Computed values

When Ge4Ta3Y2 in No. 14 is calculated with DFT (r2SCAN), the calculated energy gap is 0.00 eV.
When Heusler LiNi2Ge in Fm-3m is calculated with DFT (r2SCAN) (remark: metallic, and in good metals electrons carry most of the heat), the Wiedemann–Franz estimate of κ_e at T = 300 K is 77 W/(m·K), the ratio of bulk to shear moduli (K/G) is 3.31, the longitudinal speed of sound is 5.30 km/s, the speed of sound (transverse waves) is 2.46 km/s, the average acoustic velocity is 2.77 km/s, the Debye characteristic temperature is 370 K and the κ_L,min is 1.1 W/(m·K).
When Mo2NbV2 in No. 166 is calculated with DFT (r2SCAN), the niobium electric field gradient (V_zz) is -1.34 ×10²¹ V/m², the EFG asymmetry parameter η at the Nb site is 0.00, the size of the Nb NMR quadrupolar coupling C_Q is 10.4 MHz, the position of the highest-frequency peak in the niobium NQR spectrum is 1.73 MHz, the vanadium electric field gradient (V_zz) is 0.67 ×10²¹ V/m² and the EFG asymmetry parameter η at the V site is 0.00.
We ran r2SCAN+rVV10 on Bi2CaIr in No. 129 and found that its interband contribution to ε_2 at 0.5 eV is 50, its interband contribution to ε_2 at 0.75 eV is 35, its interband contribution to ε_2 at 1 eV is 32, its interband contribution to ε_2 at 1.25 eV is 23, its interband contribution to ε_2 at 1.5 eV is 17 and its interband contribution to ε_2 at 2 eV is 19.
When Ce3CoAlS7 in P63 is calculated with hybrid DFT (HSE06), the calculated energy gap is 1.80 eV.
We ran DFT (r2SCAN) on Ca3MoN4 in No. 31 and found that its shortest Mo–N bond length is 1.82 angstrom and its shortest Ca–N bond length is 2.25 angstrom.
When KLi6O6Rh in No. 166 is calculated with DFT (r2SCAN), the net spin moment is 0.14 μ_B/atom.
We ran DFT (r2SCAN) on Ca7N2PbTl2 in No. 65 and found that its shortest Ca–N bond length is 2.30 angstrom, its smallest thallium–thallium separation d_min is 3.29 angstrom and its shortest Ca–Pb bond length is 3.40 angstrom.